Simulation summary

α-cristobalite SiO2(101) with 4.9 single silanols per nm², band of the rock of CH3 bonded to N (the 2nd highest in wavenumber of 4 such; one mode per cell) at the reacting site after the step O-H* + SiMe2(NMe2)2 → O-SiMe2(NMe2)* + HNMe2, 1.6 nm² cell
functional: PBEsol
remark: not checked against measurements; the product may have lower forms; rough, from few k-points
infrared intensity (per cell, summed over both in-plane directions): 18 km/mol

the reaction Ru(chd)(CO)3* → Ru(cyclo[CH2CHCHCHCHCH])(CO)3* + H* on Ru/Si-terminated CsCl-type RuSi(110), chd: 1,3-cyclohexadiene
functional: rev-vdW-DF2
remark: the barrier may be too low, as DFT didn't follow the whole path
C-H distance in the transition state (breaking bond): 2.14 Å
magnitude of the transition state's imaginary frequency (rigid slab): 106 cm-1
net Bader charge on the adsorbate in the transition state: 0.31 e
zero-point correction to the forward barrier: -0.13 eV